Simulation summary

crystal  space group  method  color coordinate L*  CIE 1976 a* coordinate  CIE 1976 b* coordinate  chroma in the CIE L*a*b* colour space
NiRhZnIn  Pmmm  DFT-r2SCAN  79  -3  10  10
Ti₂IrAl₃  #194  DFT-r2SCAN  79  0.00  8  8
ScHf₂Pt₃  #59  DFT-r2SCAN  73  -1  18  18
Y6Mg5Al  Cmmm  DFT-r2SCAN  78  1  0.00  1